DFT results

* Be2Cd2S3Se in #156: PBEsol bulk elastic modulus 66 GPa
* Cs3Sc2AlSb3H3 in #146: r2SCAN lowest zone-centre optic mode frequency (negative when imaginary) 39.92 cm^-1, mean high-frequency relative permittivity 5.809, mean long-wavelength refractive index 2.410
* AlCoB in #129: r2SCAN volumetric mass density 5.283 g cm⁻³, mean nearest-neighbour distance 2.142 Å, lattice parameter a 3.414 Å, c lattice constant 5.215 Å, average Al-site bond length (14 nearest neighbors) 2.624 Å
* Ir3Ni in #166: PBEsol volumetric mass density 19.83 g cm⁻³, mean nearest-neighbour distance 2.595 Å, lattice parameter a 2.685 Å, c lattice constant 25.56 Å, average Ni-site bond length (12 nearest neighbors) 2.625 Å
* CuPt-ordered InGaP2 in R3m, +1% biaxial strain in the (10-10) plane: TASK theoretical band gap 1.62 eV [measured: unstrained InGaP2 (R3m): band gap = 1.8 eV (spontaneously ordered sample, approximate value)]
* TaRhIrAl in Pmmm: MACE-MPA-0 (machine-learned potential) lowest zone-centre optic mode frequency (negative when imaginary) -33.42 cm^-1
* B3 BeS, +1.5% equibiaxial strain in (110): r2SCAN E(ε) − E(0) 4.329 meV/atom, average in-plane stress (tensile positive) 3.242 GPa
* TiIn3 in #139: MACE-MPA-0 (machine-learned potential) average volume per atom 21.3 Å^3/atom